Computed values

compound & space group & system & theory & result \\
\hline
VTiGe & #62 & - & PET-MAD-S 1.6 (machine-learned potential) & atomic volume 15.1 Å³/atom \\
HfBe₂(112̄0) & #191 & t_film = 15.1 Å & DFT (LDA) & N(E) within ~0.2 eV of EF 0.828 states/eV per atom \\